{"compound": "NaIn2Ga3O6", "system": "atomically thin sheet", "method": "PET-OMat-S (machine-learned potential)", "remark": "doubtful: the cell and its end members may not have kept one structure", "energy of mixing from InGaO2 and NaGaO2 as such sheets [meV/atom]": -62.80}
{"compound": "Zn5S2Se3", "space_group": "I-4m2", "system": "(100) surface, 6.0 Å film", "method": "PBE", "ionization potential [eV]": 5.74}